Computed values

Task: estimate the ωB97X-D3(BJ) result for the encounter complex of the gas-phase protolysis Sc(N(CH3)2)3 + CH3OH → Sc(N(CH3)2)2(CH3O) + HN(CH3)2 (calculated as a singlet).
Answer: Sc-N internuclear distance for the bond broken in going from reactants to products 2.02 Å, Mayer bond order (MBO) of the Sc–N bond cleaved during the reaction 0.83, H-O internuclear distance for the bond broken in going from reactants to products 0.97 Å, Mayer bond order (MBO) of the H–O bond cleaved during the reaction 0.92, scandium–oxygen distance for the bond that the reaction forms 2.24 Å and Mayer bond order for the scandium–oxygen bond established in the course of the reaction 0.32

Task: estimate the PBEsol on HSE06 geometries result for Nb on Zr's site next to interstitial F in monoclinic ZrO2 (space group P21/c) (charge +1, spin 1/2, about C1 symmetry, nucleus: Nb with 7 O at 1.91 to 2.33 Å, part of the defect, 3.91 Å from the atom with the most spin) (remark: not checked against measurements; a lower, rearranged state exists).
Answer: eQV_zz/h of the ⁹³Nb nucleus -78.0 MHz

Task: estimate the TASK result for the H interstitial at the SiO2/Si0.75Ge0.25(110) interface (Si0.75Ge0.25 strained to Si) (z = 1.3 Å into a-SiO2 (z = 0 at interface 1), nearest bonded atoms 1 O at q = +1 and 1 Si at q = -1) (remark: one site in one model; a metastable level in HSE06; its rebonding leaves an atom further out short of a bond; the same calculation in HSE06 missed its lab check).
Answer: E_t − E_v (0/-1), Si0.75Ge0.25 0.10 eV

Q: What does PBEsol on r2SCAN geometries give for Ag diffusing by the vacancy mechanism in HfC (hafnium monocarbide) (space group Fm-3m) (substitutional on the C site, paired with a C vacancy, chemical potentials limited by the elemental phases or spontaneous vacancy formation, competing compounds neglected) (remark: the same calculation in r2SCAN missed its lab check; diffusion in real samples may be far faster)?
A: The Hf-rich activation energy for diffusion via equilibrium vacancies is 3.52 eV and the C-rich activation energy for diffusion via equilibrium vacancies is 4.73 eV.

Task: estimate the r2SCAN+rVV10 result for Mg_4/m-HfO2(-111) (clean surface) (most stable three-dimensional or standing geometry).
Answer: minimum intra-cluster Mg-Mg bond length 2.87 Å, nearest-neighbour distance to surface O 1.96 Å, total Hirshfeld spin moment of the cluster 0.0 μB and cluster–support adhesion energy, E_adh (gas-phase cluster fixed in the adsorbed geometry as reference, positive for binding) 3.41 eV

Task: estimate the PBE0-D3(BJ)/SMD//B3LYP-D4 result for the aqueous cleavage of the In-O bond of InCl2(H2O)-OIn(OH)2(H2O) (a cluster model of In2O3) by water (3 further explicit waters, in pure water, hydrolysis) (remark: this method missed its lab check; the change with temperature is unreliable; the metal has fewer neighbors than in many solids, so may react far more easily than its film; the metal may hold too few waters; ωB97M-V's barriers on metals are below measured ones; forms with a further bridge, which can be much lower, were left out).
Answer: log₁₀(k_TST/s⁻¹) per bond (pure H₂O, 80 °C) 7.1 and log₁₀(k_TST/s⁻¹) per bond (pure H₂O, 160 °C) 8.3

Task: estimate the HSE06 on r2SCAN geometries result for an O atom (bonded to 4 Zn; 2.93 Å from the defect) at an O vacancy holding one H (charge +1; as H on metal; the missing O was bonded to 2 In and 2 Zn; nearest metals Zn at 1.8 Å, In at 2.0 Å, In at 2.5 Å, Zn at 2.7 Å and In at 3.5 Å) in a-In–Ga–Zn–O with cation ratio In:Ga:Zn = 2:1:3 (remark: such values missed their lab check; a learned potential made the glass).
Answer: ¹⁷O quadrupolar coupling constant C_Q 1.17 MHz

Q: What does dielectric-dependent range-separated hybrid r2SCAN give for Sn on B's site beside O on N's site in free-standing monolayer h-BN (remark: the conduction band edge is a weakly bound state; such values missed their lab check)?
A: The charge-state transition level (+1/0) under the CBM is 7.01 eV and the charge-state transition level (0/−1) under the CBM is 1.35 eV.

Q: What does PBEsol on r2SCAN geometries give for the Sc(Al) defect in AlIr (space group Pm-3m) (remark: not checked against measurements)?
A: The solution energy of Sc relative to bulk Sc and bulk Al is -0.24 eV.

Q: What does r²SCAN give for La migration by the vacancy mechanism in TaSi2 (space group P6222) (on Si's site, paired with a vacancy of Si)?
A: The QTAIM charge of La in the ground-state configuration is 0.83 e, the μ(La) in the lowest-energy state is 0 μB, the relaxation volume in the lowest-energy state is 14.7 Å3, the minimum La-Ta distance in the ground state is 2.64 Å and the minimum La-Si distance in the ground state is 2.83 Å.

Task: estimate the PBEsol on r2SCAN geometries result for an Hf atom inserted into amorphous W2C (starting positions at the largest voids, after relaxation, mean over sites) (remark: not checked against measurements; a learned potential made the glass; an estimate, as the glass settled further at some sites; the glass settled further at some sites).
Answer: solution energy referenced to bulk Hf -0.11 eV

Task: estimate the r²SCAN result for an In atom (bonded to 5 O; 3.71 Å from the defect) at interstitial H (charge -1; as H on metal; nearest metals In at 1.8 Å, In at 1.9 Å, Zn at 2.9 Å, Zn at 3.0 Å and Zn at 3.2 Å) in amorphous In-Zn oxide (In:Zn = 1:1) (remark: not checked against measurements; a learned potential made the glass; usually not the lowest form at this charge; without the cell's charged background, about 0.2 eV higher per unit of positive charge; with the core hole its sign may differ).
Answer: initial-state In 1s core-level binding energy shift relative to the In average in the defect-free film 0.23 eV and In 1s binding energy shift in the initial-state approximation, relative to the same atom without the defect -0.09 eV

Task: estimate the PBEsol ΔSCF on HSE06 geometries result for a Ga atom (bonded to 4 O at 1.89 to 2.01 Å and 1 S at 2.24 Å; bonded to the added S; 0.7 Å into the amorphous InGaZnO4 from the interface) at an O vacancy with added S (charge 0; 2.6 Å into the amorphous InGaZnO4 from the interface) in a stack of amorphous InGaZnO4 capped with amorphous Al2O3 (remark: atoms' shifts narrowly missed their lab check; one small model of the interface).
Answer: XPS binding-energy shift of Ga 2p from the same atom's defect-free value 0.07 eV, initial-state Ga 2p binding energy shift relative to the same atom in the defect-free structure 0.40 eV and final-state contribution to the Ga 2p core-level shift relative to the same atom without the defect -0.33 eV

Task: estimate the HSE result for a Si vacancy near the interface of HfO2/SiO2 on Si (001) (in Si, 4.4 Å from interface 1 (upper Si(001) face in contact with SiO2), site coordinated by 4 Si) (remark: one site in one model; a nearby site is lower; a lower state of another sort isn't counted; a broken-symmetry spin state; this method missed its lab check).
Answer: E_t − E_v (0/-1), Si 0.60 eV, E_CBM(Si) − ε(0/-1) 0.52 eV, 0/-1 trap level above the valence band edge of amorphous SiO2 4.57 eV, depth of the (0/-1) defect level below the conduction band edge of amorphous SiO2 2.91 eV, 0/-1 trap level above the valence band edge of amorphous HfO2 3.81 eV and depth of the (0/-1) defect level below the conduction band edge of amorphous HfO2 1.75 eV

Q: What does r2SCAN+rVV10//rev-vdW-DF2 give for the reaction HF* → F* + H* on Si-terminated Mo3Si(110) precovered with 17.7 F per nm² (1.35 nm² cell) (remark: the same calculation in rev-vdW-DF2 missed its lab check on clean surfaces' barriers; the surface itself rearranges; the barrier may be too high, as the path starts above the reactants' lowest state; the layer rearranges into a higher form than its reference, and a lower one may exist)?
A: The E_a from the adsorbed reactant is 1.95 eV.

Task: estimate the HSE result for a Si vacancy with added 4 H near the interface of Si3N4 on Si(001) (3.8 Å into the Si from interface 1) (remark: one site in one model; the defect moves or rebonds away from this site; includes a wider rearrangement of the stack; the carrier is trapped on other atoms nearby; not checked against measurements).
Answer: binding energy (positive if bound) relative to 4 separate atoms of interstitial H 8.5 Å into the Si (Fermi level at mid-gap of Si) 8.04 eV

Task: estimate the optB88-vdW//rev-vdW-DF2 result for the reaction AlF2I* → AlF2* + I* on Al-terminated NiAl(100) (remark: the same calculation in rev-vdW-DF2 missed its lab check).
Answer: E_a from the adsorbed reactant 0.16 eV and E_a,app (from the gas-phase reactant) -2.81 eV

Q: What does binary-encounter-Bethe (BEB) theory on G0W0 levels//ωB97X-D3(BJ) give for gaseous WCl5(NEtMe) (name: pentachloro(ethylmethylamido)tungsten) (remark: not checked against measurements)?
A: The total electron ionization cross section at 10 eV is 0.00599 Å², the total electron ionization cross section at 12 eV is 1.09 Å², the total electron ionization cross section at 15 eV is 5.13 Å², the total electron ionization cross section at 20 eV is 13.2 Å², the total electron ionization cross section at 30 eV is 24.0 Å² and the total electron ionization cross section at 50 eV is 32.4 Å².

Task: estimate the r2SCAN on HSE06 geometries result for the Hf(Ga)–Ca(Ga) pair in beta-gallia (space group C2/m) (charge +1, spin 1/2, on the Ga site with 6 O at a mean 2.00 Å and the Ga site with 6 O at a mean 2.00 Å, about C1 symmetry, nucleus: O with 3 Ga at 1.84 to 1.97 Å, 2.77 Å from the atom with the most spin).
Answer: electric quadrupole interaction constant eQV_zz/h of O-17 3.35 MHz and Voronoi spin population of the atom 0.106 electrons

Q: What does RPBE//rev-vdW-DF2 give for the reaction Ru(Me-amd)2* + O* → Ru(CH3NC(CH3)NCH2)(Me-amd)* + OH* on Ru(10-15) (Me-amd: N,N'-dimethylacetamidinate) (remark: the barrier may be far too high, as the path may not begin at the reactant's lowest pose)?
A: The transition-state energy relative to the separately adsorbed reactants is 1.85 eV.

Task: estimate the r²SCAN result for a Si DB backed by three C atoms near the 4H-SiC(0001)/Al2O3 interface (0.9 Å into the 4H-SiC from interface 1, the Si face, (0001), of 4H-SiC against Al2O3, total charge +1, reaction: Si-H → bare Si + H in a nearby bond) (remark: one path at one site in one model; the end is hardly a minimum; only H's modes are counted; the same calculation in HSE06 missed its lab check).
Answer: ZPE correction to the forward barrier (H) 0.012 eV, zero-point energy of the transition state minus that of the reactant state, with deuterium 0.008 eV, zero-point energy correction to the reverse barrier for hydrogen -0.034 eV, change in reverse barrier height due to zero-point energy, D case -0.024 eV, zero-point vibrational energy (ZPVE) correction to the energy of reaction, with H 0.046 eV and ΔZPE of reaction for D 0.032 eV

Q: What does optB88-vdW//rev-vdW-DF2 give for the dissociation step *Al(CH3)2Cl2 → *Al(CH3)Cl2 + *CH3 on the (110) facet of RuAl terminated by both Al and Ru (remark: the same calculation in rev-vdW-DF2 missed its lab check; a bond is so stretched that an adsorbate may be little more than its pieces; further bonds break past the saddle)?
A: The E_a from the adsorbed reactant is 0.05 eV.

Task: estimate the rev-vdW-DF2//r2SCAN+rVV10 result for the etch step (*N)2(*NH)Si(OH) + HF(g) + NH3(g) → (*N)2(*NH)SiF + H2O(g) + NH3(g) (HF replacing OH, with NH3 as the proton's relay) on β-Si3N4(0001) surface with 6.0 OH groups and 6.0 NH groups per nm² (periodic slab with a lateral area of 1.50 nm²) (remark: not checked against measurements; a proton is already shared or passed in the adsorbed state; the surface is metastable, as it has a lower form).
Answer: energy change on co-adsorbing the two unreacted molecules (negative means bound) -1.50 eV

Q: What does HSE06 on r2SCAN geometries give for an O atom (of a hydroxyl; neighbours Zn at 2.06 Å (which has 4 O), Zn at 2.18 Å (4 O), In at 2.35 Å (6 O); H at 0.969 Å; 0.97 Å from the defect) at an O vacancy holding two H (charge +2; as one H on metal and a hydroxyl; the missing O was bonded to 3 In and 1 Zn; nearest metals In at 2.1 Å, In at 2.3 Å, Zn at 2.3 Å, In at 2.6 Å and Ga at 3.3 Å) in a-In–Ga–Zn–O with cation ratio In:Ga:Zn = 4:1:1 (remark: such values missed their lab check; a learned potential made the glass)?
A: The ¹⁷O quadrupolar coupling constant C_Q is -6.11 MHz and the quadrupole asymmetry parameter η is 0.02.

Q: What does RPBE + harmonic transition-state theory on rescaled r2SCAN geometries and vibrations give for migration of the Cl interstitial in ZrSi2 (zirconium disilicide) (space group Cmcm) (kick-out configuration with Cl in place of Si at the energy minimum, transport along the fastest axis [100], 1 bar Cl2 atmosphere, hypothetical dilute solution with no compound forming) (remark: not checked against measurements; one saddle of the network is mostly a move of host atoms, with an assumed prefactor; reaching this path from the most stable site may cost more)?
A: The log10 permeability in atoms/(m·s) at 100 °C is -53.2, the log10 permeability in atoms/(m·s) at 400 °C is -21.7 and the log10 permeability in atoms/(m·s) at 800 °C is -7.0.

Q: What does r²SCAN give for an O atom (bonded to 3 In; 2.69 Å from the defect) at an O vacancy holding one H (charge +1; as H on metal; the missing O was bonded to 4 In; nearest metals In at 2.3 Å, In at 2.4 Å, In at 2.5 Å, In at 2.5 Å and In at 3.0 Å) in amorphous form of In2O3 (remark: such values missed their lab check; a learned potential made the glass)?
A: The ¹⁷O quadrupolar coupling constant C_Q is 4.94 MHz and the quadrupole asymmetry parameter η is 0.70.

Task: estimate the HSE result for O on C's site next to S on C's site in 4H-SiC (space group P63mc) (in its lowest form at each charge) (remark: not checked against measurements).
Answer: change in defect formation energy at -1.5% volumetric strain under hydrostatic deformation, charge state 0 313 meV, change in defect formation energy at +1.5% volumetric strain under hydrostatic deformation, charge state 0 -313 meV, change in defect formation energy at +2% biaxial strain in the (001) plane for charge state 0 -1183 meV, formation enthalpy change of the defect in charge state 0 with uniaxial loading along [100] to -1% strain, preferred orientation 110 meV and formation enthalpy change of the defect in charge state 0 with uniaxial loading along [100] to +1% strain, preferred orientation -258 meV

Task: estimate the LC-ωPBE-D3(BJ)/SMD//B3LYP-D4 result for the aqueous-phase oxidation of SiH3-SnH3 (a cluster representing SiGeSn) at the Si-Sn bond by the HO2⁻ ion (extra explicit H2O: 3, etchant: 1 mol/L, reaction type: multistep oxidation) (remark: this method missed its lab check).
Answer: free energy of activation ΔG_act (25 °C, max. rise from reactants or any prior minimum) 64.7 kJ mol⁻¹ and log₁₀(k_TST/s⁻¹) per bond (25 °C, [etchant] = 1 M) 1.5

Task: estimate the RPBE//rev-vdW-DF2 result for the reaction Al(N(CH3)2)* → Al* + N(CH3)2* on Al/Rh-terminated RhAl(110) precovered with 4.0 Cl per nm² (simulation cell of 1.01 nm² in the surface plane) (remark: this method puts whole depositions too far uphill; the layer rearranges into a higher form than its reference, and a lower one may exist; an adsorbed state may be short-lived).
Answer: reaction energy E_rxn, non-interacting separate adsorbates 1.77 eV

Q: What does r²SCAN give for a gallium dangling bond back-bonded to three N atoms with an H atom added, near the interface of HfO2 on GaN(0001) (0.7 Å deep in GaN, interface 1, Ga-face (0001) GaN/HfO2) (remark: one site in one model; a lower structure may be missing; a form with H as a separate proton is probably lower; not checked against measurements)?
A: The energy required to remove the H atom to a free neutral atom at fixed defect charge 0 is 3.54 eV and the binding energy with respect to free atomic hydrogen (positive if favorable) for a Fermi level at the GaN valence band edge is 1.35 eV.

Task: estimate the RPBE//rev-vdW-DF2 result for Si3H8 adsorbed on Si-terminated MnP-type RhSi(011) (axes b < a < c) precovered with 4.4 PF3 per nm² (simulation cell of 1.58 nm² in the surface plane) (remark: the same calculation in rev-vdW-DF2 missed its lab check on clean surfaces; it may split as it lands).
Answer: binding energy to the surface (negative if bound) 0.19 eV

Q: What does ωB97M-V/C-PCM//B3LYP-D4 give for aqueous Si–N hydrolysis of the Si(NH2)3-NH2 cluster model of SiN_x with water as the attacking species (+4 explicit H2O, pure H2O, associative) (remark: this method missed its lab check)?
A: The Gibbs energy change ΔG for forming the prereaction complex from the separated reactants at 25 °C is 22.6 kJ mol⁻¹, the Gibbs free energy of the first transition state (Si-O bond formation) relative to the separated reactants at 25 °C is 84.7 kJ mol⁻¹, the free energy of intermediate 1 (adduct) at 25 °C with respect to the separated reactants is 10.4 kJ mol⁻¹, the Gibbs free energy of the second intermediate (adduct) relative to the separated reactants at 25 °C is 12.8 kJ mol⁻¹, the G(TS2) − G(separated reactants) for the Si–N bond-breaking step at 25 °C is 7.4 kJ mol⁻¹ and the relative Gibbs energy of the post-reaction complex (25 °C, separated reactants as zero) is -53.1 kJ mol⁻¹.